DFT results

| compound | symmetry | case | functional | remark | result | measured |
|---|---|---|---|---|---|---|
| Ba3Si2Ge2 | Immm | - | PBEsol | - | density ρ 5.168 g/cm3; mean nearest-neighbour (NN) spacing 2.847 Å; cell parameter a 4.134 Å; unit cell dimension b 4.985 Å; unit-cell parameter c 19.13 Å; ⟨d⟩ from the Si site to its 3 NNs 2.447 Å | - |
| Mg4LaGa3 | P4/mmm | - | HISS | - | electronic density of states near the Fermi level (within about 0.2 eV) 0.294 states/eV per atom; modulus of rigidity (Hill average) 39.06 GPa; Hill Young's modulus E_H 94.33 GPa; C11 101.2 GPa; C12 30.39 GPa; C13 28.62 GPa | - |
| WRh4Al3 | I4/mmm | - | PET-OMat-S (machine-learned potential) | - | volume per atom 14 Å³/atom | - |
| Ge2SeTe | Pmn21 | -1.2% biaxial strain in the (010) plane | r2SCAN+rVV10 | - | volume per atom 26 Å³/atom | - |
| TaCoCu4 | F-43m | - | rMS-RPBEl | - | electronic density of states near the Fermi level (within about 0.2 eV) 0.404 states/eV per atom | - |
| wurtzite beryllium oxide | - | - | PBEsol | - | static dielectric constant κ 7 | static permittivity = 6.5 (wurtzite, 293 K, at 1 MHz) |
| SrVSbO6 | P-1 | P-1 order with 33% unlike pairs | revTPSS | doubtful: it includes the strain energy of another functional's geometry | energy relative to the Cm ordering -36.51 meV atom⁻¹ | - |
| ZrPt6Cu | P4/mmm | - | PBEsol+SOC | - | electronic density of states near the Fermi level (within about 0.2 eV) 0.883 states/eV per atom | - |
| Na2SnH5F | I4mm | - | SevenNet-0 (machine-learned potential) | doubtful: it relaxed to a cell whose proportions differ from the given one's by over 8% | lowest optical phonon frequency at Γ (imaginary shown as negative) 48.10 cm^-1 | - |
| HCl | Pnma | - | TASK | - | m_h* (harmonic average over directions) 2.567 m_e | - |
| BaAuZn2Si | I4mm | - | MACE-MPA-0 (machine-learned potential) | - | volume per atom 22 Å³/atom | - |
| scandium(III) sulfide | Fddd | at 1 GPa | r2SCAN | - | volume per atom 21 Å³/atom | - |